Task: estimate the r²SCAN result for Au substituting for Sn in SnS2 in Fd-3m (25% Au).
Answer: unit-cell edge length a 10.35 Å, avg. dopant–NN distance (6 neighbors) 2.506 Å and change in average atomic volume -2.445 %

Q: What does r²SCAN give for monoclinic ScNiF₅ in C2/c (remark: not the ground state)?
A: The unit-cell edge length a is 8.567 Å, the unit cell dimension b is 6.357 Å and the c lattice constant is 7.165 Å.